First-principles data

We ran PBEsol on Ni2GeSi (Pmc21, No. 26) and found that its unit-cell edge length a is 3.422 Å, its cell length b is 5.628 Å, its cell length c is 5.175 Å, its crystallographic density Dx is 7.267 g cm⁻³, its nearest-neighbor distance averaged over all atoms is 2.290 Å and its minimum nearest-neighbour distance is 2.266 Å. We ran PBE on K4Na4SiGe3As8 (C2, No. 5) and found that its Ge–neighbour distance averaged over the 4 closest atoms is 2.487 Å and its Si–neighbour distance averaged over the 4 closest atoms is 2.406 Å. We ran PBE on Zn substituting for Ga (site 1 of 3) in Ga3AlP3Sb (P3m1) (1 in 12) (remark: doubtful) and found that its cell spin magnetic moment is 0.366 μB and its highest spin moment of any atom is 0.035 μB. When the (100) In4AlP2As3 surface (C2, No. 5) (9.4 Å film) is calculated with SCAN (remark: doubtful: it includes the strain energy of another functional's geometry), the surface energy is 0.90 J/m². We ran LDA on the (11-20) AgGaSbCl surface (R3m, No. 160) (4.4 Å film) and found that its CBM depth below vacuum is 3.55 eV. We ran rev-vdW-DF2 on a Sb atom occupying a W lattice site (Sb_W) in WMoSe4 (P-6m2, No. 187) (under +2.4% of biaxial strain in the (0001) plane, 1 in 4) (remark: doubtful: the moment doesn't fit the electron count, so bands are partly filled on this k-mesh) and found that its cell spin magnetic moment is 0.611 μB and its highest spin moment of any atom is 0.116 μB. When Ga2LaYO6 (R32, No. 155) is calculated with HSE06, the calculated energy gap is 5.22 eV. We ran MACE-MPA-0 (machine-learned potential) on InGaAl2O6 (Cm, No. 8) and found that its Debye temperature (elastic) is 560.9 K.